Al3 As4 In1 in P-43m, Cu atom occupying an Al lattice site (Cu_Al), an ordered alloy / DD-RSH-CAM (remark: this method missed its lab check on levels) / ZPL (e⁻ capture at q = -1) 0.84 eV / relaxation energy E_rel (electron capture, initial charge -1) 0.14 eV / mean phonon energy Eph for capture of an electron by the -1 charge state 26 meV / Huang–Rhys factor (lower bound) for electron capture in the -1 charge state 5.3 / classical barrier for nonradiative electron capture in the -1 charge state 0.86 eV / PL band maximum ħω_max for radiative capture of a CBM electron in charge state -1 0.70 eV
alpha-Al2O3 in R-3c, C-F pair (C_O–F_O), charge +1, spin 1, about C1 symmetry, nucleus: O with 4 Al at 1.86 to 2.09 Å, 2.56 Å from the atom with the most spin / r2SCAN on HSE06 geometries (remark: the ground state is unsure; in a test radical the isotropic part was over 25% off the all-electron value) / ¹⁷O hyperfine coupling (Axx + Ayy + Azz)/3 -20.2 MHz / electron–nuclear dipolar coupling constant T for ¹⁷O (A∥ = A_iso + 2T) -6.12 MHz